DFT results

Compound	Symmetry	Case	Functional	Result
Ir8 Ni1	I4/mmm	at 15 GPa	PBEsol+DMFT	largest long-lived d-shell local moment in the paramagnetic state 0.105 μ_B; largest instantaneous d-shell moment m_inst 1.064 μ_B; m*/m_band 1.054
Cr1 F1 I2	Immm	-	PBEsol+DMFT	largest long-lived d-shell local moment in the paramagnetic state 3.170 μ_B; largest instantaneous d-shell moment m_inst 3.322 μ_B